Computed values

r2SCAN gives a nearest-neighbor Ti_{Hf}–Lu_{Hf} pair in monoclinic HfO2 (P21/c, No. 14) (charge -1) a Bader charge of Hf (one atom 3.1 Å from the defect's centre) of 2.66 e, a Bader charge of O (one atom 3.1 Å from the defect's centre) of -1.33 e, a Bader charge of O (one atom 3.2 Å from the defect's centre) of -1.34 e, a Bader charge of O (one atom 3.6 Å from the defect's centre) of -1.33 e, a Bader charge of O (one atom 3.8 Å from the defect's centre) of -1.37 e and a Bader charge of O (mean over 2 atoms 4.1 Å from the defect's centre) of -1.35 e.